First-principles data

[MN12-SX] NbNi2 (Cmcm, No. 63): theoretical band gap E_g = 0.00 eV
[MACE-MPA-0 (machine-learned potential)] iron diboride (R-3m, No. 166): lowest optical-branch frequency at the BZ center (negative for an imaginary mode) = 147.9 cm-1
[r2SCAN+rVV10] LuSc2InN4 (Pmmm, No. 47): theoretical lowest direct bandgap = 0.974 eV
[r2SCAN+SOC] Ca2LaAlN (P4/mmm, No. 123), on the lattice of Ca2LaInN: theoretical band gap E_g = 0.00 eV
[HSE] CaGa2B2O7 (R32): mean atomic volume = 13.8 Å³/atom
[r2SCAN+SOC] HgMg3S4 (R3m, No. 160): conduction-band effective mass = 0.23 m_e
[HSE] SrRu2P2 (Fmmm, No. 69): theoretical band gap E_g = 0.00 eV
[GGA-PBEsol] In3AlSb4 (R3m, No. 160): heat of formation = -0.08 eV/atom
[GGA-PBEsol] hexagonal Mn3Ge (P63/mmc, No. 194), +2.4% biaxial strain in the (11-20) plane: lowest optical-branch frequency at the BZ center (negative for an imaginary mode) = 118.5 cm-1
[MS1] AgHg2GaO4 (I-42m): mean atomic volume = 15.9 Å³/atom
[GW (G0W0 from r2SCAN)] MgSiS3 (R-3): theoretical band gap E_g = 2.98 eV
[r²SCAN] Ta2V2C3 (R3m) (remark: doubtful): e-ph resistivity at 300 K (I ∥ ab) = 110.2 μΩ-cm, c-axis resistivity due to electron-phonon scattering at 300 K = 182.2 μΩ-cm, EPC constant λ = 0.626, electronic mean free path ℓ at 300 K = 3.624 nm
[r²SCAN] KInCl3 (R3), -0.5% biaxial strain in the (0001) plane: strain energy = 0.088 meV/atom, average of the two in-plane principal stresses (tension taken as positive) = -0.102 GPa
[LDA] TlMgGaI2Br4 (C2, No. 5): conduction-band effective mass = 0.63 m_e
[r²SCAN] Li3VS3Se (R3m, No. 160): lowest optical-branch frequency at the BZ center (negative for an imaginary mode) = 68.53 cm-1
[HSE06+D3] Kr (Pm-3n): theoretical lowest direct bandgap = 8.453 eV [experimental value: Kr (solid, Fm-3m): band gap 11.7 eV]